Computed values

Crystal, Symmetry, Case, Theory, Remark, Result
AlZr, "Cmcm, #63", stoichiometric compound, PBEsol + transition-state theory with r2SCAN vibrations, the same calculation in r2SCAN missed its lab check on diffusion in compounds; a lower path may exist, Arrhenius activation energy at 300 °C of the net-transport (not tracer) diffusivity of whole formula units (along b) 4.41 eV; log10 of the net-transport (not tracer) diffusivity of whole formula units in cm²/s at 100 °C (along b) -59.4; log10 of the net-transport (not tracer) diffusivity of whole formula units in cm²/s at 300 °C (along b) -38.6; log10 of the net-transport (not tracer) diffusivity of whole formula units in cm²/s at 400 °C (along b) -32.9
AlH2Cl(ads) → AlHCl(ads) + H(ads) on RhAl(110) with mixed Al/Rh termination, -, -, harmonic transition-state theory on optB88-vdW//rev-vdW-DF2, the same calculation in rev-vdW-DF2 missed its lab check on barriers; a bond is so stretched that an adsorbate may be little more than its pieces; an earlier saddle may be higher, "log10 of the backward rate constant in s⁻¹ (300 °C, per site at unit coverages) 11.8"
alpha-quartz O2Si, "P3221, #154", "C–B defect pair (C_O–B_Si), charge +1, C1 symmetry, atom: the defect's C, with 1 O, 1 B and 1 Si as neighbours", DFT-r2SCAN, -, "single-atom (Einstein) wavenumber (stiffest axis, with all other atoms held) 1156 cm-1; single-atom (Einstein) wavenumber (middle axis, with all other atoms held) 850 cm-1; single-atom (Einstein) wavenumber (softest axis, with all other atoms held) 587 cm-1"
Si3N4 with an amorphous structure, -, "reaction Si-N + HF → Si-F + H-N of one molecule with one Si-N bond, local geometry of one bond selected for a low transition state: length 1.78 Å, Si–N–Si angles involving it 116° and 125°, 4 N nearest neighbours at the attacked Si, 3 Si at the leaving N", rev-vdW-DF2 on r2SCAN+rVV10 geometries, not checked against measurements; a learned potential made the glass, energy of the molecule beside the bond before it reacts (relative to the free gas and the empty glass) 0.25 eV
aqueous oxidation of the Si-H bond of SiH(SiH3)2-H (a cluster model of silicon) by H2O2 with HCl, -, "3 more explicit waters, c(etchant) = 1 mol/L, etchant preassembled, oxidation in one step", ωB97M-V/C-PCM//B3LYP-D4, "this method missed its lab check; probably too high, as this functional overestimates saddles with a long O-O bond", "Gibbs energy barrier at 25 °C (largest rise from the reactants or any minimum reached first) 139.6 kJ/mol; log10 of the Eyring rate per bond in s⁻¹ (25 °C, 1 mol/L of preassociated etchant) -11.7"
"wurtzite GaN with Sc on 25% of the cation sites, with the dopants filling adjacent basal planes in turn", -, "stress-free, Ga36Sc12N48 cell, uniform polarization reversal through the layered hexagonal structure", DFT-PBEsol, the same calculation in r2SCAN+rVV10 missed its lab check; real films switch at far lower fields, intrinsic coercive field from the path's steepest slope (forward) 34.7 MV/cm; intrinsic coercive field from the path's steepest slope (backward) 34.7 MV/cm
a-In–Ga–Zn–O with cation ratio In:Ga:Zn = 2:1:1, -, "Ga atom (bonded to 5 O at 1.84 to 2.20 Å), quenched, defect-free, sample ID 6", DFT-r2SCAN, such values missed their lab check; a learned potential made the glass, quadrupole coupling C_Q of ⁷¹Ga -7.9 MHz; field-gradient asymmetry η 0.72
gas-phase abstraction Ni(tmeda)Cl2 + OH → Ni(CH3N(CH3)CH2CHN(CH3)CH3)Cl2 + H2O, -, tmeda: tetramethylethylenediamine, ωB97M-V//ωB97X-D3(BJ), this method missed its lab check on activation energies; spin-contaminated, "activation enthalpy at 298 K (from separated reactants, doublet path) 42.8 kJ/mol"
CoSi, P213, Hf on Co's site, DFT-r2SCAN, not checked against measurements; may not be converged with the cell's size, "formation energy relative to that of Hf's most stable site (extreme Co-rich limit, where a native defect costs no energy) 3.64 eV; formation energy relative to that of Hf's most stable site (extreme Si-rich limit, where a native defect costs no energy) 0.28 eV; formation energy relative to that of Hf's most stable site (chemical potentials midway between their two extremes) 1.96 eV"
Ga dangling bond (backed by three As) with added F near the interface of Al2O3 on In0.5Ga0.5As(110), -, "depth 1.1 Å in In0.5Ga0.5As from interface 1, upper In0.5Ga0.5As(110)/Al2O3 interface", DFT-HSE06, "one site in one model; the site was built around H, so may be tight; a lower structure may be missing; the passivant also bonds to other atoms; not checked against measurements", binding energy (positive if bound) relative to interstitial F 8.0 Å into the In0.5Ga0.5As (Fermi level at the VBM of In0.5Ga0.5As) 2.20 eV; binding energy (positive if bound) relative to interstitial F 8.0 Å into the In0.5Ga0.5As (Fermi level at mid-gap of In0.5Ga0.5As) 2.20 eV; binding energy (positive if bound) relative to interstitial F 8.0 Å into the In0.5Ga0.5As (Fermi level at the CBM of In0.5Ga0.5As) 2.20 eV
dissociation of adsorbed CHNH into HCN* and H* on Si-terminated t-MoSi2(112) (tetragonal), -, -, harmonic transition-state theory on rev-vdW-DF2, this method missed its lab check on barriers, log10 of the forward rate constant in s⁻¹ (200 °C) 3.9; log10 of the forward rate constant in s⁻¹ (300 °C) 5.5; log10 of the forward rate constant in s⁻¹ (400 °C) 6.7
a-In–Ga–Zn–O with cation ratio In:Ga:Zn = 1:2:1, -, "Ga atom (bonded to 6 O; 3.80 Å from the defect) at an O vacancy holding one H (charge +1; as H on metal; the missing O was bonded to 1 In, 2 Ga and 1 Zn; nearest metals Ga at 1.8 Å, In at 2.0 Å, Ga at 2.5 Å, Zn at 2.6 Å and Ga at 3.7 Å)", DFT-r2SCAN, "not checked against measurements; a learned potential made the glass; without the cell's charged background, about 0.2 eV higher per unit of positive charge; with the core hole its sign may differ", initial-state Ga 1s binding-energy shift (relative to its element's mean in the defect-free film) -0.44 eV; initial-state Ga 1s binding-energy shift (relative to the same atom without the defect) 0.06 eV
Hf2Ni3Si4, "Cmce, #64", "crystal structure from r2SCAN, cell edges a, c, b in order of increasing length", DFT-HSE06, -, ballistic conductance per area (across the (001) plane) 0.405 ×10¹⁵ S/m²; ballistic conductance per area (across the (100) plane) 0.452 ×10¹⁵ S/m²; ballistic conductance per area (across the (010) plane) 0.237 ×10¹⁵ S/m²; ballistic conductance per area (across the (110) plane) 0.441 ×10¹⁵ S/m²; ballistic conductance per area (across the (101) plane) 0.438 ×10¹⁵ S/m²; ballistic conductance per area (across the (011) plane) 0.381 ×10¹⁵ S/m²
(2×1)-reconstructed Si(001) slab with the remaining surface sites capped by H atoms, -, "reaction SnH3* + H* → SnH2* + H2(g) (elimination from an adsorbed fragment; the group's H leaves with the other site's H) at the two atoms of one dimer (Ge-SnH3 and Ge-H), periodic cell with a 2.36 nm² cross section", rev-vdW-DF2//r2SCAN+rVV10, not checked against measurements; the path's product lies well above the lowest, "reaction energy (to the separated products) 1.39 eV; reaction energy (to the adsorbed products, before desorption) 1.33 eV; desorption energy of the gaseous product 0.07 eV"
"cleavage of fluorine from surface-bound AlCl2F, with AlCl2 and F both staying adsorbed, on Al3Ta(110) terminated by aluminum", -, -, harmonic transition-state theory on rev-vdW-DF2, this method missed its lab check on barriers, "log10 of the forward rate constant in s⁻¹ (200 °C) 6.0; log10 of the forward rate constant in s⁻¹ (300 °C) 7.3; log10 of the forward rate constant in s⁻¹ (400 °C) 8.2; log10 of the backward rate constant in s⁻¹ (300 °C, per site at unit coverages) 12.9; log10 of the reaction probability per collision from the gas (300 °C) 0.0"
m-HfO2, -, "H–Sn defect pair (H_i–Sn_Hf), charge 0, spin 1/2, about C1 symmetry, nucleus: O with 3 Hf at 2.12 to 2.20 Å and 1 Sn at 2.24 Å, 2.24 Å from the atom with the most spin", DFT-HSE06, this charge is never the stable one, principal ¹⁷O hyperfine value (smallest in size) -92.3 MHz; principal ¹⁷O hyperfine value (middle in size) -92.8 MHz; principal ¹⁷O hyperfine value (largest in size) -132 MHz; core-polarization part of the isotropic ¹⁷O hyperfine coupling 9.43 MHz
CaHg3, "P63/mmc, #194", structure optimized with r2SCAN, LAK + Boltzmann transport with a constant mean free path, not checked against measurements, "transverse orbital magnetoresistance Δρ/ρ (averaged over three axes, with field times mean free path at 100 T nm) 4.9 %; transverse orbital magnetoresistance Δρ/ρ (averaged over three axes, with field times mean free path at 1000 T nm) 80 %; longitudinal orbital magnetoresistance Δρ/ρ (averaged over three axes, with field times mean free path at 100 T nm) 2.9 %; longitudinal orbital magnetoresistance Δρ/ρ (averaged over three axes, with field times mean free path at 1000 T nm) 39 %"
wurtzite AlN, "P63mc, #186", "Zr-on-Al substitution, total spin moment of 0 μB in the +1 charge state and 1 μB in the 0 charge state", r2SCAN + one-dimensional multiphonon theory with HSE06 coupling, "from an extrapolated curve; other routes probably dominate; such values missed their lab check badly, and real capture can be far faster", direct multiphonon capture cross-section at 300 K (electron capture at charge +1) 8.3e-16 cm²
amorphous InGaZnO4 (cooled at 3 K/ps), -, "Zn atom (neighbours O at 1.93, 1.97, 2.09 and 2.19 Å; H at 1.82 Å; nearest metal In at 2.95 Å; 1.82 Å from the defect) at interstitial H (charge -1; as H on metal; nearest metals Zn at 1.8 Å, In at 2.0 Å, In at 2.4 Å, Ga at 2.7 Å and Ga at 2.7 Å)", HSE06 on r2SCAN geometries, such values missed their lab check; a learned potential made the glass; usually not the lowest form at this charge, quadrupole coupling C_Q of ⁶⁷Zn -15.5 MHz; field-gradient asymmetry η 0.76
amorphous Ga2O3, -, "O atom (bonded to 3 Ga; 2.56 Å from the defect) at an O vacancy holding two H (charge +2; as one H on metal and a hydroxyl; the missing O was bonded to 3 Ga; nearest metals Ga at 1.8 Å, Ga at 1.9 Å, Ga at 2.2 Å, Ga at 2.8 Å and Ga at 2.9 Å)", DFT-r2SCAN, such values missed their lab check; a learned potential made the glass, quadrupole coupling C_Q of ¹⁷O 4.64 MHz; field-gradient asymmetry η 0.39
Si dangling bond back-bonded to three N atoms near the interface of Si3N4 on the polar faces of GaN, -, "1.0 Å into the amorphous Si3N4 from interface 2, the N face, (000-1), of GaN against Si3N4, total charge +1, reaction: Si-H + H on an anion → bare Si + H2", DFT-HSE06, one path at one site in one model; the bonds that change differ from those named; not checked against measurements, forward barrier 1.91 eV; reverse barrier 0.37 eV; reaction energy (final less initial state) 1.53 eV
neutral Na atom interacting with a neutral Re atom in vacuum, -, "lowest state found, V(r)/(Z_1Z_2e²/4πε_0r)", scalar-relativistic r2SCAN, "not checked against measurements; lacks spin-orbit coupling, which matters here", screening function (1.5 Å apart) 0.00161; screening function (1.6 Å apart) 0.00121; screening function (1.8 Å apart) 0.000674; screening function (2 Å apart) 0.000336; screening function (2.2 Å apart) 0.000129; screening function (2.4 Å apart) 5.45e-06
zinc-blende AsGa, -, "vacancy–Si defect pair (V_As–Si_Ga), total spin moment of 0 μB in the 0 charge state and 1 μB in the -1 charge state", HISS, "the same atoms are lower as another defect; such barriers missed their lab check, and real ones can be far lower", classical capture barrier from the configuration-coordinate curves (electron capture at charge 0) 0.02 eV; Marcus capture barrier (electron capture at charge 0) 0.01 eV
IrLi, "P-6m2, #187", "single-crystalline, specularity parameter p = 0, average over crystal orientations", r2SCAN + a Boltzmann size-effect model, not checked against measurements; its bulk resistivity comes from a calculation that missed its lab check, square-wire resistivity at 295 K (5 nm wide) 1510 μΩ cm; square-wire resistivity at 295 K (10 nm wide) 935 μΩ cm; square-wire resistivity at 295 K (20 nm wide) 656 μΩ cm; square-wire resistivity at 295 K (50 nm wide) 502 μΩ cm